Computed values

1. gas-phase reaction BH2(NHtBu) → BH + tBuNH2: ωB97M(2)//PBE0-D3(BJ) (remark: not checked against measurements) molar enthalpy of reaction, Δ_rH_m, at 298 K 504.5 kJ mol⁻¹
2. Pca2₁ Hf0.5Zr0.5O2 with 12.5% Al on cation sites and 6.25% F on anion sites, unstressed, disorder represented by a single Hf14Zr14Al4O60F4 quasirandom cell: r2SCAN meta-GGA (remark: not checked against measurements; a more distorted form of the stress-free polar phase is lower; uncertain, as one strain is very soft) Hill-averaged bulk modulus 169 GPa, arithmetic mean of the Voigt and Reuss shear moduli 80 GPa